At the DFT (r2SCAN) level, an In atom (bonded to 5 O; 2.85 Å from the defect) at interstitial H (charge +1; as a hydroxyl; nearest metals Zn at 2.5 Å, In at 2.6 Å, In at 2.9 Å, In at 3.1 Å and Ga at 3.2 Å) in amorphous multicomponent oxide with In, Ga and Zn cations in a mole ratio of 4:2:3 (remark: such values missed their lab check, which had only other elements; a learned potential made the glass) shows a C_Q (e²qQ/h) of ¹¹⁵In of -98 MHz and an EFG asymmetry parameter η of 0.62.
At the ωB97M-V//ωB97X-D3(BJ) level, gaseous MoO2ClBr (name: bromochlorodioxomolybdenum) shows a Br 4p contribution to the orbital from which the electron is removed in vertical ionisation of 89 %, an O 2p contribution to the orbital from which the electron is removed in vertical ionisation of 10 % and an rms radius of the orbital vacated by ionization without geometry relaxation of 1.6 Å.
According to r²SCAN+rVV10//rev-vdW-DF2, OH adsorbed on Co/Si-terminated CoSi(100) precovered with 15.4 Si per nm² (1.17 nm² cell) (remark: the same calculation in rev-vdW-DF2 missed its lab check on clean surfaces; the surface itself rearranges; the energy of spin polarization is rev-vdW-DF2's; the slab's lower magnetic state isn't used) has an adsorption energy relative to that on the clean surface (positive = destabilized) of -0.29 eV.
According to r²SCAN+rVV10//rev-vdW-DF2, the reaction CH3CH2CH* → CH3CH2C* + H* on Al-terminated RuAl(100) (remark: the same calculation in rev-vdW-DF2 missed its lab check) has an activation barrier relative to the adsorbed reactant of 1.38 eV.
At the PBE0-D3(BJ)//ωB97X-D3(BJ) level, gaseous MoCp2(OH)2⁻ (quartet, rearranged, anion of: bis(cyclopentadienyl)dihydroxomolybdenum) (remark: a ground state's spin is unsure) shows a doublet-state electronic energy with respect to the quartet state of 0.08 eV.
According to PBE0-D3(BJ)//ωB97X-D3(BJ), the gas-phase dissociative ionization e⁻ + AcOnBu → nBu + OAc⁺ (rearranged) + 2 e⁻ (parent molecule: butyl acetate) has a thermochemical threshold at 0 K of 11.46 eV.
At the harmonic transition-state theory on r²SCAN+rVV10//rev-vdW-DF2 level, the reaction SiH3OC(CH3)(CHC(CH3)(O))* → SiH2OC(CH3)(CHC(CH3)(O))* + H* on Ir(111) (remark: the same calculation in rev-vdW-DF2 missed its lab check on barriers; a pose with a barely broken bond is lower; the barrier may be far too high, as the path may not begin at the reactant's lowest pose; it probably has a faster way to split; no saddle was found on the path; further bonds break past the saddle) shows a log10 of the reverse rate constant in s⁻¹ at 300 °C, per site at unit coverages of -10.5.
At the r²SCAN+rVV10 level, the reaction RuEt(CO)2* + H2 → RuH(CO)2* + C2H6 (with further changes of bonds) on Si(100)-(2×1), with one H on each dimer atom, carrying the product of Si-H* + RuCpEt(CO)2 → Si-RuEt(CO)2* + CpH (1.18 nm² cell) (remark: not checked against measurements; a lower path may exist) shows an apparent activation energy relative to the separated reactants of -0.06 eV.
According to harmonic transition-state theory on rev-vdW-DF2, H elimination from cyclo[C(CH2CH3)(SiH2)CHCHCHCH]* to give cyclo[C(CH2CH3)(SiH)CHCHCHCH]* + H* on the Si-terminated (011) face of IrSi (b < a < c) (remark: this method missed its lab check on barriers; the saddle has no imaginary mode on a rigid slab) has a log10(k1/s⁻¹), forward step, T = 200 °C of 11.3, a log10(k1/s⁻¹), forward step, T = 300 °C of 11.6, a log10(k1/s⁻¹), forward step, T = 400 °C of 11.8 and a log10 of the reverse rate constant in s⁻¹ at 300 °C, per site at unit coverages of 10.6.
According to DFT (r2SCAN), Sn at the coincidence interface of Cu(111) with bcc Ta(110) (substituting on the most compressed Cu site, one solute atom per 0.78 nm², matched at 14:10 surface cells, rotated by 10.2°, Ta strained by 3.1% and -2.7%) (remark: not checked against measurements; an idealized interface, with no sites tried inside the Ta) has an impurity segregation energy with respect to the substitutional position in bulk Cu (negative = attractive) of 0.14 eV.
According to DFT-PBEsol, Ru substituting for Co at the Σ11 (113)[1-10] symmetric tilt grain boundary in fluorite CoSi2 (1.07 solute atoms per nm²) (remark: not checked against measurements) has an E_seg at the most stable site vs. the same site type in bulk CoSi2 (negative if bound) of -1.36 eV.
At the harmonic transition-state theory on rev-vdW-DF2 level, the splitting of adsorbed Ta(NH)Cl into adsorbed TaNCl and one hydrogen adatom on the nitrogen-terminated (10-11) plane of epsilon-phase TaN (remark: this method missed its lab check on barriers) shows a log10(k1/s⁻¹), forward step, T = 200 °C of 6.2, a log10(k1/s⁻¹), forward step, T = 300 °C of 7.4, a log10(k1/s⁻¹), forward step, T = 400 °C of 8.2 and a log10 of the reverse rate constant in s⁻¹ at 300 °C, per site at unit coverages of 0.6.
At the DFT (r2SCAN) level, substitutional Ti on the Hf site in the TiN(001)/m-HfO2(010)/TiN(001) MIM stack, O-rich by 3.7 per nm² (3.2 Å from the electrode's outer plane at interface 1, in the monoclinic HfO2, at a site bonded to 6 O, 9.4×10¹³ per cm²) (remark: one site in one model) shows a Bader electrons gained by the electrode from the defect of 0.04, a nearest-neighbor distance of the Ti atom, to O of 1.77 Å and a charge state of the Ti atom by Bader charge partitioning of 2.32 e.
At the hybrid DFT (HSE06) level, O interstitial in amorphous In-Ga-Zn-O (In:Ga:Zn = 1:4:1) (at a site where it rests at charge 0 as a peroxide ion, with O bonded to Ga at 1.96 Å, In at 2.28 Å, and O bonded to Ga at 1.97 Å, Ga at 2.11 Å) (remark: a learned potential made the glass; not checked against measurements, and a related check on crystals missed; a single hole may be bound too weakly; one site in one model) shows a charge-state transition level (-/0) under the CBM of 0.36 eV, a charge-state transition level (2-/-) under the CBM of 1.68 eV, an acceptor ionization energy (-/0) of 2.51 eV and a charge-state transition level (2-/-) referenced to the VBM of 1.19 eV.
According to RPBE//rev-vdW-DF2, decomposition of adsorbed COOH to adsorbed CO and adsorbed OH on the Ru(10-11) surface (remark: not checked against measurements) has a reaction energy E_rxn, non-interacting separate adsorbates of -0.98 eV.
At the harmonic transition-state theory on rev-vdW-DF2 level, the step in which adsorbed CH3N(CH3)CHCN(CH3)CH3 and adsorbed O react to give adsorbed CH3N(CH2)CHCN(CH3)CH3 and adsorbed OH on Co(0001) (remark: this method missed its lab check on barriers) shows a common logarithm of the rate constant of the forward reaction in s⁻¹ per site, at 200 °C and unit coverages of 0.6, a common logarithm of the rate constant of the forward reaction in s⁻¹ per site, at 300 °C and unit coverages of 2.7, a common logarithm of the rate constant of the forward reaction in s⁻¹ per site, at 400 °C and unit coverages of 4.2 and a log10 of the reverse rate constant in s⁻¹ at 300 °C, per site at unit coverages of 3.2.